formula, symmetry, theory, remark, highest phonon at Γ with LO-TO splitting [cm⁻¹]
ZrSnS3, Pnma, r2SCAN0, -, 350
Ta2AlC MAX phase, "P6_3/mmc, no. 194", vdW-DF3-opt2, "the same as without the splitting, since it is a metal in vdW-DF3-opt2", 668